DFT results

LaTaO4 (P-4m2) by GW (G0W0 from PBE) → calculated Eg^dir 3.634 eV
GeC (Cm), -1.2% uniaxial strain along [010] by PBE → N(E) within ~0.2 eV of EF 0.150 states/eV per atom, E(ε) − E(0) 1.794 meV/atom, uniaxial tensile stress (negative in compression) -3.713 GPa
ordered KCl0.75Br0.25 (R-3m) by PET-MAD-S 1.6 (machine-learned potential) → c44 15.29 GPa
scandium indium aluminum nitride (Sc6InAlN8) (P-42m) by PBEsol → lattice parameter a 4.817 Å, cell parameter along the c axis 9.561 Å, theoretical density 3.918 g/cc, ⟨dNN⟩ 2.046 Å
Cd2SSe (I212121), -1% biaxial strain in the (001) plane by Stillinger-Weber (force field) → volume per atom 26 A^3/atom
ordered GeS1.5Te0.5 (R-3m) by PBEsol → N(E) within ~0.4 eV of EF 0.337 states/eV per atom
lanthanum iron aluminum oxide (La2FeAlO6) (P4/mmm), at 12 GPa by LDA (remark: doubtful) → largest single-site spin moment (m_max) 1.856 μ_B
SnSe, sheet by PET-OMat-S (machine-learned potential) (remark: without LO-TO splitting) → highest optical phonon frequency at Γ 194 cm-1